Computed values

r²SCAN gives an O atom (neighbours Zn at 1.95 Å (which has 5 O), Zn at 1.99 Å (4 O), Zn at 2.15 Å (4 O), In at 2.15 Å (6 O); 3.72 Å from the defect) at an O vacancy holding one H (charge -1; as H on metal; the missing O was bonded to 1 In, 1 Ga and 2 Zn; nearest metals Ga at 1.9 Å, Zn at 2.0 Å, In at 2.2 Å, Zn at 2.7 Å and Ga at 3.5 Å) in InGaZnO4 in a low-density amorphous state at 5.53 g/cm³ (remark: not checked against measurements; a learned potential made the glass; it may ionize in a larger cell; metals trap two of the electrons, and in HSE06 such forms are almost never as stable as charge +1; without the cell's charged background, about 0.2 eV higher per unit of positive charge; with the core hole its sign may differ) an initial-state O 1s binding-energy shift (relative to its element's mean in the defect-free film) of -0.03 eV and an initial-state O 1s binding-energy shift (relative to the same atom without the defect) of -0.40 eV.